[ωB97M-V//r²SCAN+rVV10] amorphous HfO2 with 6.7 OH per nm², reaction [C4H10O3P]H* + HfI4 → [C4H10O3P]HfI3* + HI at a full inhibitor layer of butylphosphonic acid (bound by BuPO3H2 + OH* → PC4H10O3* + H2O; 3.3 per nm²), 1.19 nm² cell (remark: not checked against measurements; one patch of a glass that a learned potential made; the top may be a constrained point on the way into the layer): saddle-point energy relative to the isolated reactants = -0.61 eV
[transition-state theory on r²SCAN+rVV10] amorphous SiO2 with 4.1 OH per nm², reaction O-H* + Ru(EtCp)2 → O-Ru(EtCp)* + EtCpH (Ru(EtCp)2 = bis(ethylcyclopentadienyl)ruthenium) at a full inhibitor layer of hexamethyldisilazane (bound by SiMe3(NHSiMe3) + H* → SiC3H9* + SiC3H11N; 2.8 per nm²), less one molecule per cell,, 1.45 nm² cell, gas at 10 Pa (remark: not checked against measurements; one patch of a glass that a learned potential made; the slab has a lower form; with estimated vibrations): Arrhenius activation energy Ea with the adsorbed state as initial state, T = 250 °C = 2.27 eV, log₁₀ of the Arrhenius prefactor for the surface reaction starting from the adsorbed state, in s⁻¹, at 250 °C = 11.1, log10 of the rate constant from the adsorbed state in s⁻¹ at 250 °C = -10.8, log10 of the reverse rate constant in s⁻¹ at 250 °C = 5.6, Arrhenius activation energy for desorption of the gaseous product at 250 °C = 1.17 eV, log10 of the prefactor of desorption of the gaseous product in s⁻¹ at 250 °C = 17.7
[r²SCAN with HSE06 band edges] ordered In₀.₁₂₅Al₀.₈₇₅N in #8, O at an interstitial site (Oᵢ), an ordered alloy (remark: a lower state may be missing; such peaks were too low in GaN): PL peak position for radiative electron capture by the +1 charge state = 2.27 eV
[r²SCAN+rVV10] amorphous TiO₂ with 4.1 OH/nm², reaction [C5H5N]H* + Hf(NMe2)4 → [C5H5N]Hf(NMe2)3* + HNMe2 (Hf(NMe2)4 = tetrakis(dimethylamido)hafnium) at a full inhibitor layer of pyridine (bound by pyridine + H* → C5H6N*; 1.4 per nm²), less one molecule per cell,, 1.46 nm² cell (remark: not checked against measurements; a higher saddle may lie on the way; from a constrained structure, not a true saddle; one patch of a glass that a learned potential made): saddle-point energy relative to the isolated reactants = -1.00 eV, surface reaction barrier starting from the adsorbed state = 1.31 eV
[PBEsol at r²SCAN's lattice] β-Si₃N₄, pair made of a P-on-Si substitution and a Si-site vacancy (P_Si–V_Si), charge -3, Cs symmetry, local vibrational mode: the 3rd highest of 3 found about its light atoms, mostly of atoms other than the defect's P, in a phonon gap (remark: its lab check passed, but had no case like this; further local modes may be missing; may lie within the host's longitudinal optical band): harmonic frequency = 782 cm^-1
[ωB97X-D3(BJ)] gas-phase reaction Si(CH3)3(N(CH3)2) + SiF(OSiH3)3 → SiF(CH3)3 + Si(OSiH3)3(N(CH3)2), second reactant: a molecular model of a fluoride; surface modeled: silica: 298 K reaction entropy at 1 bar = -0.4 J/(mol K), ΣZPE(products) − ΣZPE(reactants) = -0.2 kJ/mol
[r²SCAN+rVV10] vacuum-separated ZrO₂ (011) slab containing 3 cation planes and constructed from the antipolar orthorhombic structure (space group Pbca), indexed on a 10.1 × 5.3 × 5.1 Å cell, bare (remark: not checked against measurements; the film left that phase as it relaxed, and what it became depends on the search): slab energy in excess of the bulk crystal divided by the total area of both surfaces = 1.687 J m-2, excess energy over the monoclinic bulk crystal (space group P21/c) = 1314.3 meV per cation, magnitude of the vacuum-level step across the film = 0.01 eV
[RPBE//rev-vdW-DF2] Mo((CH3)3CN)2(N(CH3)2)2 adsorbed on Mo(110) precovered with 11.4 Si per nm², 1.75 nm² cell (remark: the same calculation in rev-vdW-DF2 missed its lab check on clean surfaces; the surface itself rearranges): adsorption energy (negative values indicate binding) = 1.02 eV, E_ads − E_ads(clean surface), positive if weaker = 1.45 eV
[rev-vdW-DF2 on r²SCAN+rVV10 geometries] lone Rh atom on free-standing graphene with a six-atom hole made by deleting a single ring (remark: the same calculation in r2SCAN+rVV10 missed its lab check): E_bind at the most favourable binding site, free-atom reference, positive when bound = 7.91 eV, energy of the most strongly bound site measured from the adatom state on the pristine sheet = -6.14 eV
[r²SCAN ΔSCF on r²SCAN+rVV10 geometries] bare Ru(0001), N atom (bonded to 3 F, and to Ru of the surface) of intact adsorbed NF3, coverage 0.99 per nm² (remark: its lab check passed, but had no case like this; at best metastable, as a reacted form is lower): N 1s core-level binding energy relative to EF (calibrated against one experimental peak) = 404.51 eV
[RPBE on rescaled rev-vdW-DF2 geometries] Cu_Al defect 4.9 Å beneath the Al/Sc-terminated (111) surface of Al₃Sc (remark: the same calculation in rev-vdW-DF2 missed its lab check on pure metals): Cu-for-Al substitution energy vs. solid copper and aluminum = 0.25 eV
[PBEsol on r²SCAN+rVV10 geometries] a shorted capacitor of tetragonal (P4mm) PbTiO3 (001) between Ir-ended IrAl(001) electrodes, 16 cation planes thick, ending in TiO2 below and PbO above, CsCl-type IrAl strained to fit the film, abrupt single-domain model (remark: not checked against measurements; the electrode is strained by up to 8.3%; carriers spilled into the film in r2SCAN+rVV10, so barriers and fields reflect a pinned band edge, not the interface): shift in the average of the top and bottom electron barriers on switching the polarization from down to up = 0.45 eV
[HSE06] nitrogen-on-oxygen substitutional defect in InGaZnO₄ (amorphous, low density, 4.75 g/cm³), mean over sites, Fermi level at the conduction band minimum, against ½N2 and ½O2 (remark: a learned potential made the glass; not checked against measurements, and a related check on crystals missed): E_f (q = +1) = 5.82 eV, E_f (q = -1) = 3.89 eV
[HSE06//r²SCAN+rVV10] initially pristine α-MoO₃(010) with HF adsorbed at 5.4 nm⁻², reaction HF(g) → HF(surface, split or whole), 1.29 nm² cell (remark: not checked against measurements; a rebuilt layer, which a real surface needn't reach; the slab may be too thin): coverage-averaged reaction energy, 0 → this coverage = -0.34 eV, mean reaction energy between 3.1 nm⁻² and this coverage = -0.42 eV
[r²SCAN+rVV10] HCOOH on the Si(100)-(2×1):H surface, one H on every dimer atom, coverage 0.85 per nm², intact (remark: at best metastable, as a reacted form is lower in r2SCAN+rVV10): shortest intermolecular-type (nonbonded) H···H distance, adsorbed species to surface = 1.77 Å, largest change in C-O bond length on adsorption = -0.012 Å, largest change in O-H bond length on adsorption = 0.007 Å, largest change in C-H bond length on adsorption = 0.000 Å
[RPA@PBEsol//r²SCAN+rVV10] CO adsorbed at the bare (0001) face of α-Al₂O₃, coverage 0.73 per nm², intact: E_ads (negative for stable adsorption) = -0.50 eV